Calculated properties

Compound; Space group; Case; Functional; Remark; Result
amorphous mixed oxide of indium, gallium and zinc in the atomic proportions 5:1:6; -; In atom (bonded to 6 O at 2.12 to 2.30 Å), quenched sample no. 5, free of defects; DFT-r2SCAN; "such values missed their lab check, which had only other elements; a learned potential made the glass"; "quadrupole coupling C_Q of ¹¹⁵In 126 MHz; field-gradient asymmetry η 0.60"
cubic Y2O3; Ia-3; vacancy of O next to a vacancy of Y, charge -2, spin 1/2, on the Y site with 6 O at a mean 2.28 Å, about C1 symmetry, nucleus: O with 4 Y at 2.23 to 2.38 Å, 2.25 Å from the atom with the most spin; DFT-HSE06; -; "isotropic ¹⁷O hyperfine coupling a -9.01 MHz; axial ¹⁷O hyperfine coupling b (A∥ = a + 2b) -1.41 MHz; net spin on the atom (in its Voronoi cell) 0.011 electrons; net s spin on the atom (in its PAW sphere) 0.001 electrons; net p spin on the atom (in its PAW sphere) 0.006 electrons"
α-Al2O3(0001), hydroxylated, 15.3 bridging OH groups/nm²; -; reaction O-H* + Ga2Cl6 → O-Ga2Cl5* + HCl (first ligand exchange), cell cross-section 1.37 nm² parallel to the surface; RPBE//r2SCAN+rVV10; "r2SCAN+rVV10 missed its lab check on barriers; a barrierless path may exist; a higher saddle may lie on the way"; "activation barrier (from the adsorbed state) 1.13 eV; transition-state energy (relative to the separated reactants) 0.67 eV"
indium phosphide (InP); -; pair made of tin substituting for indium and a vacancy on the phosphorus sublattice, charge +1, spin 1/2, about Cs symmetry, nucleus: In with 4 P at 2.55 to 2.57 Å, 7.22 Å from the atom with the most spin; DFT-HSE06; "this charge is never the stable one; rough, as it's sensitive to the k-mesh; the isotropic part lacks core polarization"; "isotropic ¹¹⁵In hyperfine coupling a 49.5 MHz; axial ¹¹⁵In hyperfine coupling b (A∥ = a + 2b) 2.53 MHz"
anatase-type TiO2–GeO2 superlattice with (001) stacking; -; I-4m2 symmetry, alternating blocks of 5 and 1 cation planes, mechanically free; HSE06 on r2SCAN+rVV10 geometries; not checked against measurements; calculated band gap 3.56 eV
AlH2I adsorbed on Al-terminated D023-ZrAl3(110); -; -; optB88-vdW//rev-vdW-DF2; the same calculation in rev-vdW-DF2 missed its lab check on binding energies; "harmonic free energy of adsorption at 10 Pa (200 °C) -0.91 eV; harmonic free energy of adsorption at 10 Pa (300 °C) -0.64 eV; harmonic free energy of adsorption at 10 Pa (400 °C) -0.38 eV"
amorphous In-Zn mixed oxide with a molar In-to-Zn ratio of 1:2; -; O atom (neighbours Zn at 1.93 Å (which has 4 O), Zn at 1.94 Å (4 O), Zn at 2.01 Å (5 O), Zn at 2.46 Å (4 O)), quench 7, defect-free, rearranged to lower energy, 1 eV broadening, energies calibrated to expt. ZnO peak; r2SCAN with a full core hole; "not checked against measurements; a learned potential made the glass"; "peak cross-section of the O K-edge absorption (1st of 2 peaks) 1.04 Mb; peak cross-section of the O K-edge absorption (2nd of 2 peaks) 0.57 Mb"
arsenic dangling bond with three Ga neighbours plus an added H atom, near the interface of a HfO2 on GaAs(110) stack; -; depth 1.1 Å in GaAs, interface 2 = lower (110) GaAs face meeting HfO2; DFT-HSE06; "one site in one model; shallow levels aren't counted; a lower structure may be missing"; stable charge across the gap of GaAs 0.00 e
titanium trialuminide (Al3Ti); I4/mmm; freestanding (101) thin film (t = 2.88 nm), D022, 33 layers thick, both faces Al-terminated, termination plane 0.87 Å over the next Al layer; RPBE on rescaled r2SCAN geometries; -; density of states at the Fermi level 0.415 states/(eV atom)
the aqueous cleavage of the Si-O bond of Si(CH=CH2)(CH3)2-OSiH3 (a cluster model of a silylated oxide or low-k film) by HF with H3O⁺; -; 3 further explicit waters, etchant at 1 mol/L, its parts already together, direct path with no adduct; r2SCAN-D4/SMD//B3LYP-D4; this method missed its lab check; "Gibbs energy of the reactant complex relative to the separated reactants (25 °C) 26.5 kJ/mol; Gibbs energy of the transition state relative to the separated reactants (Si-F forms, Si-O breaks and 3 H transfers, 25 °C) 83.7 kJ/mol; Gibbs energy of the product complex relative to the separated reactants (25 °C) 15.0 kJ/mol"
AlCl2I adsorbate on Al/Cu-terminated η2-CuAl(001) slab (axes b < c < a); -; -; optB88-vdW//rev-vdW-DF2; the same calculation in rev-vdW-DF2 missed its lab check on binding energies; "harmonic free energy of adsorption at 10 Pa (200 °C) -1.02 eV; harmonic free energy of adsorption at 10 Pa (300 °C) -0.75 eV; harmonic free energy of adsorption at 10 Pa (400 °C) -0.48 eV"
Aurivillius-phase strontium bismuth tantalate; Cmc2_1; calcium substituting for bismuth; r2SCAN with HSE06 band edges; this method missed its lab check; "highest stable charge 1 e; lowest stable charge -1 e"
Ge-Ge bond oxidation by ClO⁻ in water (Ge cluster model GeH2(OH)-GeH3); -; stepwise oxidation mechanism, 3 additional explicit waters, etchant concentration 1 mol/L; ωB97M-V/SMD//B3LYP-D4; this method missed its lab check; "electronic energy of the reactant complex relative to the separated reactants -41.6 kJ/mol; electronic energy of the intermediate relative to the separated reactants (adduct) -36.1 kJ/mol; electronic energy of the second transition state relative to the separated reactants (Ge-O forms, Ge-Ge breaks and O-Cl breaks) 25.7 kJ/mol; electronic energy of the product complex relative to the separated reactants -411.6 kJ/mol"
W_Zn with added H near the a-HfO2/a-InGaZn4O7 interface; -; 2.7 Å deep in a-InGaZn4O7, measured from interface 1; DFT-HSE06; "one site in one model; one charge is only metastable; the glass itself may hold the carrier; includes a wider rearrangement of the stack; an unsure charge correction; its depth differs with its charge; not checked against measurements"; "transition level above valence band of amorphous InGaZn4O7 (+4/+3) 2.60 eV; transition level above valence band of amorphous InGaZn4O7 (+4/+2) 2.57 eV"
polar orthorhombic (Pca21) HfO2 with Y on 12.5% of the cation sites and compensating vacancies on 3.12% of the O sites; -; (001) film at -2% biaxial strain, one quasi-random Hf28Y4O62 cell, uniform polarization reversal with the polar and spacer layers swapping roles; r2SCAN+rVV10; includes an atom's hop to another site; "volume per cation site (at the transition state) 32.77 Å³; calculated band gap (at the transition state) 4.21 eV"
amorphous mixed oxide of indium, gallium and zinc in the atomic proportions 3:2:1; -; "O atom (bonded to 1 In and 2 Ga; 3.91 Å from the defect) at interstitial H (charge +1; as a hydroxyl; nearest metals Ga at 2.4 Å, Zn at 2.4 Å, Zn at 2.6 Å, In at 2.6 Å and In at 2.7 Å)"; DFT-r2SCAN; "such values missed their lab check; a learned potential made the glass"; "quadrupole coupling C_Q of ¹⁷O 4.51 MHz; field-gradient asymmetry η 0.37"
amorphous In-Ga oxide (In:Ga = 1:1); -; "Ga atom (neighbours O at 1.84, 1.88 and 1.90 Å; H at 1.54 Å; nearest metal In at 3.02 Å; 1.54 Å from the defect) at an O vacancy with one H 3.7 Å away (charge -1; as H on metal; the missing O was bonded to 1 In and 2 Ga; the metals nearest to the vacant site are In at 1.5 Å, In at 2.0 Å, In at 2.4 Å, In at 3.3 Å and Ga at 3.3 Å)"; r2SCAN ΔSCF; "not checked against measurements; a learned potential made the glass; it may ionize in a larger cell; metals trap two of the electrons, and in HSE06 such forms are almost never as stable as charge +1; without the cell's charged background, about 0.2 eV higher per unit of positive charge"; core-level Ga 2p binding-energy shift (relative to its element's mean in the defect-free film) -0.21 eV
chlorine-terminated Ge(001)-2×1 surface; -; "reaction Ge2H6(g) + Cl* → GeH3* + GeH3Cl(g) (exchange with a surface group; the two bonds swap partners) at a surface Sn atom next to Ge, cell cross-section 2.56 nm² parallel to the surface"; ωB97M-V//r2SCAN+rVV10 with a CCSD(T) cluster correction; not checked against measurements; adsorption energy before reaction (negative if bound) -0.42 eV
gaseous W(PF3)2; -; name: bis(trifluorophosphine)tungsten; binary-encounter-Bethe (BEB) theory on G0W0 levels//ωB97X-D3(BJ); not checked against measurements; "total electron-impact ionization cross section at 50 eV 17.3 Å²; total electron-impact ionization cross section at 70 eV 18.9 Å²; total electron-impact ionization cross section at 100 eV 19.2 Å²; total electron-impact ionization cross section at 200 eV 16.4 Å²; total electron-impact ionization cross section at 500 eV 10.3 Å²; total electron-impact ionization cross section at 1000 eV 6.43 Å²"
gallium antimonide (GaSb); F-43m; pulled along [111] under a steady isostatic pressure of 4 GPa, otherwise free to deform, stress and strain zeroed after pressurization; DFT-r2SCAN; -; "volume change (at 15% tensile strain) 9.6 %; volume change (at 17.5% tensile strain) 11.4 %; volume change (at 20% tensile strain) 13.2 %; volume change (at 22.5% tensile strain) 15.1 %; volume change (at 25% tensile strain) 16.6 %"
monoclinic zirconia; -; vanadium substituting for zirconium, charge state 0, total spin 1/2, approximate point group C1; DFT-HSE06; -; "net spin on all the O atoms -0.02 electrons; net spin on all the V atoms 1.00 electrons; net spin on all the Zr atoms 0.01 electrons"
bare (001)-oriented monoclinic WO3 surface; -; ordered monolayer of the phosphonic acid C6H2F5O3P (R-PO(OH)2 → RPO3H* + H*, R = pentafluorophenyl, H* on a surface anion), molecular coverage 1.84 nm⁻², 1 per periodic cell; rev-vdW-DF2; "this kind of calculation missed its lab check; protons moved, so the layer isn't quite the equation's product"; monolayer thickness (from the uncoated surface's top atom to the molecules', not counting H) 4.5 Å
silicon (Si); -; pair made of substitutional selenium and interstitial chlorine, q = 0, S = 1/2, approximate Cs symmetry; DFT-HSE06; "probably depends on the cell's size; sensitive to the k-mesh"; "net spin on all the Cl atoms 0.02 electrons; net spin on all the Se atoms 0.04 electrons; net spin on all the Si atoms 0.95 electrons"
gaseous SbCl2(OSiMe3)⁺; -; doublet, cation of: dichloro(trimethylsiloxo)antimony; ωB97X-D3(BJ); -; Hirshfeld spin population on the trimethylsiloxo ligand 0.99
CH3CHCHC* dissociation to CH2CHCHC* + H* at the (100) surface of iridium; -; -; rev-vdW-DF2; this method missed its lab check; activation barrier from the adsorbed reactant 0.54 eV
W atom dissolved interstitially in amorphous GeS2; -; charge q = +1, EF − E_VBM = Eg/2, mean of the per-cell minimum-energy sites; PBEsol on r2SCAN geometries; "not checked against measurements; a learned potential made the glass; charge or spin leaves the guest in some cells; the guest binds to a flaw of the glass in some cells; an electronic state is unsure"; "solution energy (against bulk W) -0.46 eV; solution energy (against a free W atom) -9.60 eV"
bare W(110) slab; -; one impact of a neutral 25 eV Ne atom, normal incidence, impact parameters 0.87 Å to top-layer W and 0.84 Å to W at depth 2.1 Å, slab at 0 K, depth measured from the topmost host atom, positive inward; r2SCAN molecular dynamics; one trajectory, not a mean; "depth of the projectile (at 0.8 fs) -3.72 Å; depth of the projectile (at 5 fs) -3.07 Å; depth of the projectile (at 9.3 fs) -2.42 Å; depth of the projectile (at 13.5 fs) -1.77 Å; depth of the projectile (at 18.3 fs) -1.14 Å; depth of the projectile (at 20.5 fs) -0.98 Å"
C; Fd-3m; Se on C's site, charge -1, spin 1/2, about Cs symmetry, nucleus: C with 4 C at 1.53 to 1.59 Å, 2.7 Å from the atom with the most spin, mean of 2 alike; r2SCAN on HSE06 geometries; "this charge is never the stable one; probably depends on the cell's size"; net spin on the atom (in its Voronoi cell) 0.015 electrons
reaction ZrCp2Cl2* + SiI3* → ZrCp2Cl* + SiClI3* on Si-terminated ZrSi2(021) (axes c < a < b); -; -; r2SCAN+rVV10//rev-vdW-DF2; "the same calculation in rev-vdW-DF2 missed its lab check; close to its periodic image, so may depend on the cell's size; only an estimate, as no saddle converged; the top lies below the separated reactants or products"; activation barrier from the separately adsorbed reactants 0.76 eV
CF2 adsorbed on Ge(110), with one H on each top Ge atom; -; coverage 0.74 per nm², reacted: CHF2 (with H from the surface, on Ge); RPBE-D3//r2SCAN+rVV10; "not checked against measurements; other products may be lower"; reactive adsorption energy from the gas (negative if exothermic) -2.40 eV
tetragonal MoSi2(110) (Mo/Si-terminated) with N in a subsurface interstitial site; -; adsorbate density 9.3 N nm⁻² (5/cell), lowest-energy subsurface position of the weakest-bound atom for depths down to 2.15 Å, remaining adsorbates on the surface; rev-vdW-DF2; "the layer reconstructs the surface, and other reconstructions may be lower; a whole plane shifted sideways, so it may depend on the slab's size"; "largest displacement of a host atom (in the cell, from all its N atoms together) 1.24 Å; strain energy of the host lattice (in the cell, from all its N atoms together) 3.09 eV"
β-Si3N4(0001) (initially 6.0 F/nm² + 6.0 NH/nm²) after 1.3 (N → 3 F) exchanges per nm²; -; simulation cell with a 1.50 nm² cross-section parallel to the surface; r2SCAN+rVV10; a rebuilt layer, which a real surface needn't reach; "mean length of the intact back bonds to N before the modification (lifted surface Si bonded to 2 F of the added atoms) 1.715 Å; mean length of the intact back bonds to N after the modification (lifted surface Si bonded to 2 F of the added atoms) 1.704 Å"